gaseous Si(tBu)F2, name: (tert-butyl)difluorosilicon by CCSD(T)//ωB97X-D3(BJ) (remark: not checked against measurements) -> vertical IP 8.37 eV, adiabatic ionisation energy 7.31 eV, electron affinity at the fixed neutral geometry 1.07 eV, vertical detachment energy of the anion 2.31 eV
gaseous CuCl(CNMe), name: chloro(methyl isocyanide)copper by ωB97M-V//ωB97X-D3(BJ) (remark: not checked against measurements; the double hybrid and the other functionals disagree) -> vertical IP 9.08 eV
gaseous PMe2(NHtBu), name: (tert-butylamino)dimethylphosphine by B2GP-PLYP-D3(BJ)//ωB97X-D3(BJ) (remark: not checked against measurements) -> vertical IP 8.34 eV, adiabatic ionisation energy 7.10 eV
gaseous ZrEt, name: ethylzirconium by PBE0-D3(BJ)//ωB97X-D3(BJ) (remark: not checked against measurements; a ground state's spin is unsure) -> vertical IP 5.96 eV, AIE (cation rearranges) 5.66 eV, electron affinity at the fixed neutral geometry 0.62 eV, adiabatic electron affinity 0.68 eV